crystal	theory	shortest interatomic distance across the interface [Å]	interfacial dipole [eV]
Pnma Co2Si(100) on P-421m AgYTe2(001)	r2SCAN+rVV10	2.49	-0.25
I4/mmm Mn2Au (001) on Pnnm OsSb2 (101)	r2SCAN+rVV10	2.55	-0.96
P-6m2 TaN (11-20) on C2/m NiPS3 (001)	r2SCAN+rVV10	2.49	-0.21
Cmcm TiSi2(021) on Fd-3m Si(110)	r2SCAN+rVV10	2.29	0.12